r²SCAN predicts that SrPdIn6 [P4/mmm, no. 123] has a calculated electronic band gap of 0.00 eV. r²SCAN predicts that Li2Mn2As2H [I4/mmm, no. 139] has a hydrogen 1s occupation number per atom of 1.4 and an occupied H 1s band centre relative to E_F of -6.74 eV. r²SCAN+rVV10 predicts that Rb4FeS4 [P42/nmc, no. 137] has a m_e* of 3.50 m₀. r²SCAN+rVV10 shifted to the HSE06 gap gives GeAsSe [Pnna] a calculated absorption onset relative to the band gap of 0.16 eV, a threshold energy for direct absorption of 10 per micrometer of 2.59 eV, an optical absorption coefficient for vertical transitions at a wavelength of 589 nm of 0.00 per μm and an ideal solar cell efficiency for a 0.5 μm thick absorber with direct absorption only of 13.1 %.